Simulation summary

ZrTiN2 (P-6m2) by GGA-PBE (remark: doubtful) => avg. Fermi velocity vF 4.299 10⁵ m/s
L11 NiCu by DFT-LDA => avg. Fermi velocity vF 3.554 10⁵ m/s